Calculated properties

## cuprite (Cu₂O), Rh at the Cu position
r2SCAN with HSE06 band edges results
remark: such peaks were too low in GaN
emission peak if radiative (electron capture at charge +1): 1.13 eV